aqueous conversion of [Sn(C2H3O2)(OH)(H2O)2] (seesaw, singlet, ligand bound by 1 carboxyl O) to [Sn(C2H3O2)(OH)(H2O)] (seesaw, singlet, ligand bound by 2 carboxyl O), balanced by liquid water; ligand, in any protonation state: acetate | ωB97M-V/SMD//B3LYP-D4 with 12 explicit outer waters and a learned potential's vibrations (remark: not checked against measurements; unsure by about 10 kJ/mol) | standard Gibbs free energy change at 25 °C 11.0 kJ/mol
aqueous conversion of [Zr(C6H5O)(OH)(H2O)6]²⁺ (dodecahedral, singlet, ligand bound by 1 phenolic O) to [Zr(C6H5O)(OH)(H2O)4]²⁺ (octahedral, singlet, ligand bound by 1 phenolic O), balanced by liquid water; ligand, in any protonation state: phenolate | PBE0-D3(BJ)/SMD//B3LYP-D4 with no outer waters (remark: not checked against measurements) | standard Gibbs free energy change at 25 °C -9.6 kJ/mol
the aqueous conversion of [Cu(C10H13N2O8)(H2O)]²⁻ (distorted tetrahedral, singlet, ligand bound by 1 amine N and 2 carboxyl O, protonated at amine N) to [Cu(C10H13N2O8)]²⁻ (tetrahedral, singlet, ligand bound by 1 amine N and 3 carboxyl O, protonated at amine N), balanced by liquid water; ligand, in any protonation state: ethylenediaminetetraacetate | LC-ωPBE-D3(BJ)/SMD//B3LYP-D4 with no outer waters (remark: not checked against measurements) | standard Gibbs free energy change at 25 °C -6.5 kJ/mol
aqueous conversion of [Ru(C2O4)3]³⁻ (octahedral, doublet, ligand bound by 6 carboxyl O) to [Ru(C2O4)3(H2O)]³⁻ (octahedral, doublet, ligand bound by 5 carboxyl O), balanced by liquid water; ligand, in any protonation state: oxalate | LC-ωPBE-D3(BJ)/SMD//B3LYP-D4 with no outer waters (remark: not checked against measurements) | standard Gibbs free energy change at 25 °C 35.3 kJ/mol
aqueous conversion of [Ca(C6H4O2)(OH)(H2O)5]⁻ (distorted dodecahedral, singlet, ligand bound by 2 phenolic O) to [Ca(C6H4O2)(OH)(H2O)4]⁻ (capped trigonal prismatic, singlet, ligand bound by 2 phenolic O), balanced by liquid water; ligand, in any protonation state: catecholate | r2SCAN-D4/SMD//B3LYP-D4 with no outer waters (remark: not checked against measurements) | standard Gibbs free energy change at 25 °C 5.3 kJ/mol
aqueous conversion of [Zr(HPO4)(OH)(H2O)4]⁺ (pentagonal bipyramidal, singlet, ligand bound by 2 phosphoryl O, protonated at phosphoryl O) to [Zr(H2PO4)(OH)2(H2O)3]⁺ (octahedral, singlet, ligand bound by 1 phosphoryl O, protonated at phosphoryl O ×2), balanced by liquid water; ligand, in any protonation state: phosphate | LC-ωPBE-D3(BJ)/SMD//B3LYP-D4 with no outer waters (remark: not checked against measurements) | standard Gibbs free energy change at 25 °C 12.9 kJ/mol
aqueous conversion of [Y(C3H3O4)(H2O)7]²⁺ (square antiprismatic, singlet, ligand bound by 1 carboxyl O, protonated at carboxyl O) to [Y(C3H3O4)(H2O)6]²⁺ (capped octahedral, singlet, ligand bound by 1 carboxyl O, protonated at carboxyl O), balanced by liquid water; ligand, in any protonation state: malonate | PBE0-D3(BJ)/SMD//B3LYP-D4 with no outer waters (remark: not checked against measurements) | standard Gibbs free energy change at 25 °C 4.8 kJ/mol
the aqueous conversion of [Fe(C2H7O7P2)(H2O)5]⁺ (octahedral, quintet, ligand bound by 1 phosphoryl O, protonated at alcohol O and phosphoryl O ×3) to [Fe(C2H7O7P2)(H2O)4]⁺ (octahedral, quintet, ligand bound by 2 phosphoryl O, protonated at alcohol O and phosphoryl O ×3), balanced by liquid water; ligand, in any protonation state: 1-hydroxyethane-1,1-diphosphonate | LC-ωPBE-D3(BJ)/SMD//B3LYP-D4 with no outer waters (remark: not checked against measurements) | standard Gibbs free energy change at 25 °C -12.3 kJ/mol
aqueous conversion of [Mn(H2PO4)(H2O)5]²⁺ (octahedral, quintet, ligand bound by 1 phosphoryl O, protonated at phosphoryl O ×2) to [Mn(H3PO4)(OH)(H2O)4]²⁺ (octahedral, quintet, ligand bound by 1 phosphoryl O, protonated at phosphoryl O ×3), balanced by liquid water; ligand, in any protonation state: phosphate | r2SCAN-D4/SMD//B3LYP-D4 with no outer waters (remark: not checked against measurements) | standard Gibbs free energy change at 25 °C 0.2 kJ/mol
aqueous conversion of [Sn(NH2OH)(H2O)4]²⁺ (roughly square pyramidal, singlet, ligand bound by 1 O on N, protonated at amine N) to [Sn(NH2OH)(H2O)3]²⁺ (seesaw, singlet, ligand bound by 1 O on N, protonated at amine N), balanced by liquid water; ligand, in any protonation state: hydroxylamine | LC-ωPBE-D3(BJ)/SMD//B3LYP-D4 with no outer waters (remark: not checked against measurements) | standard Gibbs free energy change at 25 °C -4.1 kJ/mol
aqueous conversion of [WO(H3SiO4)(OH)2(H2O)2] (distorted octahedral, doublet, ligand bound by 1 O, protonated at O ×3) to [WO(H3SiO4)(OH)2(H2O)] (trigonal bipyramidal, doublet, ligand bound by 1 O, protonated at O ×3), balanced by liquid water; ligand, in any protonation state: silicate | r2SCAN-D4/SMD//B3LYP-D4 with no outer waters (remark: not checked against measurements) | standard Gibbs free energy change at 25 °C -6.7 kJ/mol
aqueous conversion of [Pb(CH2N5)2(H2O)3] (square pyramidal, singlet, ligand bound by 2 ring N) to [Pb(CH2N5)2(H2O)2] (seesaw, singlet, ligand bound by 2 ring N), balanced by liquid water; ligand, in any protonation state: 5-aminotetrazolate | ωB97M-V/SMD//B3LYP-D4 with 12 explicit outer waters and a learned potential's vibrations (remark: not checked against measurements; unsure by about 10 kJ/mol) | standard Gibbs free energy change at 25 °C 3.0 kJ/mol
aqueous conversion of [Hf(C4H3O5)(OH)(H2O)3] (distorted capped octahedral, singlet, ligand bound by 1 alcohol O and 2 carboxyl O) to [Hf(C4H4O5)(OH)2(H2O)] (octahedral, singlet, ligand bound by 1 alcohol OH and 2 carboxyl O, protonated at coordinated alcohol O), balanced by liquid water; ligand, in any protonation state: L-malate | ωB97M-V/SMD//B3LYP-D4 with no outer waters (remark: not checked against measurements) | standard Gibbs free energy change at 25 °C -6.3 kJ/mol
aqueous conversion of [Ce(C4H4O4)(H2O)8]⁺ (capped square antiprismatic, doublet, ligand bound by 1 carboxyl O) to [Ce(C4H4O4)(H2O)6]⁺ (dodecahedral, doublet, ligand bound by 2 carboxyl O), balanced by liquid water; ligand, in any protonation state: succinate | LC-ωPBE-D3(BJ)/SMD//B3LYP-D4 with no outer waters (remark: not checked against measurements) | standard Gibbs free energy change at 25 °C -9.0 kJ/mol
aqueous conversion of [Ge(C6H4O2)(H2O)] (trigonal pyramidal, singlet, ligand bound by 2 phenolic O) to [Ge(C6H4O2)(H2O)2] (seesaw, singlet, ligand bound by 2 phenolic O), balanced by liquid water; ligand, in any protonation state: catecholate | r2SCAN-D4/SMD//B3LYP-D4 with no outer waters (remark: not checked against measurements) | standard Gibbs free energy change at 25 °C 8.8 kJ/mol
aqueous conversion of [Cr(C4H5O6)(H2O)4]²⁺ (octahedral, quartet, ligand bound by 1 alcohol OH and 1 carboxyl O, protonated at alcohol O, carboxyl O and coordinated alcohol O) to [Cr(C4H5O6)(H2O)5]²⁺ (octahedral, quartet, ligand bound by 1 carboxyl O, protonated at alcohol O ×2 and carboxyl O), balanced by liquid water; ligand, in any protonation state: L-tartrate | ωB97M-V/SMD//B3LYP-D4 with 12 explicit outer waters and a learned potential's vibrations (remark: not checked against measurements; unsure by about 10 kJ/mol) | standard Gibbs free energy change at 25 °C 24.0 kJ/mol
aqueous conversion of [AgBr(H2O)2] (distorted T-shaped, singlet) to [AgBr(H2O)] (linear, singlet), balanced by liquid water | PBE0-D3(BJ)/SMD//B3LYP-D4 with no outer waters (remark: not checked against measurements) | standard Gibbs free energy change at 25 °C -5.7 kJ/mol
the aqueous conversion of [Mn(C2O4)2(H2O)2]²⁻ (distorted octahedral, sextet, ligand bound by 4 carboxyl O) to [Mn(C2O4)2(H2O)3]²⁻ (octahedral, sextet, ligand bound by 3 carboxyl O), balanced by liquid water; ligand, in any protonation state: oxalate | LC-ωPBE-D3(BJ)/SMD//B3LYP-D4 with no outer waters (remark: not checked against measurements) | standard Gibbs free energy change at 25 °C 30.1 kJ/mol
the aqueous conversion of [ScF3(OH)(H2O)2]⁻ (distorted octahedral, singlet) to [ScF3(OH)(H2O)]⁻ (trigonal bipyramidal, singlet), balanced by liquid water | ωB97M-V/SMD//B3LYP-D4 with no outer waters (remark: not checked against measurements) | standard Gibbs free energy change at 25 °C 7.1 kJ/mol
the aqueous conversion of [WO3(C6H5O3)(OH)]²⁻ (distorted octahedral, singlet, ligand bound by 1 carbonyl O and 1 phenolic O) to [WO2(C6H5O3)(OH)3]²⁻ (octahedral, singlet, ligand bound by 1 phenolic O), balanced by liquid water; ligand, in any protonation state: maltolate | PBE0-D3(BJ)/SMD//B3LYP-D4 with no outer waters (remark: not checked against measurements) | standard Gibbs free energy change at 25 °C 25.8 kJ/mol
aqueous conversion of [Ag(NO3)2(H2O)2]⁻ (tetrahedral, singlet, ligand bound by 2 O) to [Ag(NO3)2(H2O)]⁻ (square pyramidal, singlet, ligand bound by 4 O), balanced by liquid water; ligand, in any protonation state: nitrate | ωB97M-V/SMD//B3LYP-D4 with 12 explicit outer waters and a learned potential's vibrations (remark: not checked against measurements; unsure by about 10 kJ/mol) | standard Gibbs free energy change at 25 °C 6.0 kJ/mol
the aqueous conversion of [NiI2(H2O)4] (octahedral, triplet) to [NiI2(H2O)3] (square pyramidal, triplet), balanced by liquid water | LC-ωPBE-D3(BJ)/SMD//B3LYP-D4 with no outer waters (remark: not checked against measurements) | standard Gibbs free energy change at 25 °C 14.8 kJ/mol
aqueous conversion of [Au(C2H7NO)2(H2O)]³⁺ (square planar, singlet, ligand bound by 1 alcohol OH and 2 amine N, protonated at alcohol O and coordinated alcohol O) to [Au(C2H7NO)2(H2O)2]³⁺ (square planar, singlet, ligand bound by 2 amine N, protonated at alcohol O ×2), balanced by liquid water; ligand, in any protonation state: ethanolamine | ωB97M-V/SMD//B3LYP-D4 with 12 explicit outer waters and a learned potential's vibrations (remark: not checked against measurements; unsure by about 10 kJ/mol) | standard Gibbs free energy change at 25 °C 9.0 kJ/mol
the aqueous conversion of [Sn(H3SiO4)2(H2O)2] (seesaw, singlet, ligand bound by 2 O, protonated at O ×6) to [Sn(H3SiO4)2(H2O)] (trigonal pyramidal, singlet, ligand bound by 2 O, protonated at O ×6), balanced by liquid water; ligand, in any protonation state: silicate | LC-ωPBE-D3(BJ)/SMD//B3LYP-D4 with no outer waters (remark: not checked against measurements) | standard Gibbs free energy change at 25 °C -5.9 kJ/mol
aqueous conversion of [Mg(C6H5O2)(H2O)4]⁺ (octahedral, singlet, ligand bound by 1 phenolic O and 1 phenolic OH, protonated at coordinated phenolic O) to [Mg(C6H5O2)(H2O)3]⁺ (trigonal bipyramidal, singlet, ligand bound by 1 phenolic O and 1 phenolic OH, protonated at coordinated phenolic O), balanced by liquid water; ligand, in any protonation state: catecholate | r2SCAN-D4/SMD//B3LYP-D4 with no outer waters (remark: not checked against measurements) | standard Gibbs free energy change at 25 °C 17.6 kJ/mol
aqueous conversion of [VO(C2H3O2)(H2O)4]⁺ (distorted octahedral, doublet, ligand bound by 1 carboxyl O) to [VO(C2H3O2)(H2O)3]⁺ (square pyramidal, doublet, ligand bound by 1 carboxyl O), balanced by liquid water; ligand, in any protonation state: acetate | r2SCAN-D4/SMD//B3LYP-D4 with no outer waters (remark: not checked against measurements) | standard Gibbs free energy change at 25 °C 9.7 kJ/mol
the aqueous conversion of [Mn(C3H3O4)(H2O)4]⁺ (octahedral, sextet, ligand bound by 2 carboxyl O, protonated at carboxyl O) to [Mn(C3H3O4)(H2O)5]⁺ (octahedral, sextet, ligand bound by 1 carboxyl O, protonated at carboxyl O), balanced by liquid water; ligand, in any protonation state: malonate | PBE0-D3(BJ)/SMD//B3LYP-D4 with no outer waters (remark: not checked against measurements) | standard Gibbs free energy change at 25 °C 1.7 kJ/mol
aqueous conversion of [Cr(C2H8NO)(OH)(H2O)4]³⁺ (octahedral, quartet, ligand bound by 1 alcohol OH, protonated at amine N and coordinated alcohol O) to [Cr(C2H7NO)(H2O)5]³⁺ (octahedral, quartet, ligand bound by 1 alcohol O, protonated at amine N), balanced by liquid water; ligand, in any protonation state: ethanolamine | LC-ωPBE-D3(BJ)/SMD//B3LYP-D4 with no outer waters (remark: not checked against measurements) | standard Gibbs free energy change at 25 °C -0.6 kJ/mol
the aqueous conversion of [Cu(C10H13N2O8)]⁻ (distorted octahedral, doublet, ligand bound by 2 amine N and 4 carboxyl O, protonated at carboxyl O) to [Cu(C10H13N2O8)(H2O)]⁻ (square pyramidal, doublet, ligand bound by 2 amine N and 2 carboxyl O, protonated at carboxyl O), balanced by liquid water; ligand, in any protonation state: ethylenediaminetetraacetate | LC-ωPBE-D3(BJ)/SMD//B3LYP-D4 with no outer waters (remark: not checked against measurements) | standard Gibbs free energy change at 25 °C 17.6 kJ/mol
the aqueous conversion of [Ce(CO3)(H2O)7]⁺ (capped square antiprismatic, doublet, ligand bound by 2 O) to [Ce(HCO3)(OH)(H2O)5]⁺ (capped trigonal prismatic, doublet, ligand bound by 1 O, protonated at O), balanced by liquid water; ligand, in any protonation state: carbonate | LC-ωPBE-D3(BJ)/SMD//B3LYP-D4 with no outer waters (remark: not checked against measurements) | standard Gibbs free energy change at 25 °C 16.5 kJ/mol
the aqueous conversion of [RuO2(H2PO4)(OH)(H2O)] (trigonal bipyramidal, singlet, ligand bound by 1 phosphoryl O, protonated at phosphoryl O ×2) to [RuO2(H2PO4)(OH)(H2O)] (trigonal bipyramidal, triplet, ligand bound by 1 phosphoryl O, protonated at phosphoryl O ×2), ligand, in any protonation state: phosphate | LC-ωPBE-D3(BJ)/SMD//B3LYP-D4 with no outer waters (remark: not checked against measurements; a closed shell was kept, though an open one is lower) | standard Gibbs free energy change at 25 °C -16.3 kJ/mol
the aqueous conversion of [NiF(H2O)5]²⁺ (octahedral, doublet) to [Ni(HF)(OH)(H2O)4]²⁺ (octahedral, quartet), balanced by liquid water | LC-ωPBE-D3(BJ)/SMD//B3LYP-D4 with no outer waters (remark: not checked against measurements) | standard Gibbs free energy change at 25 °C 15.5 kJ/mol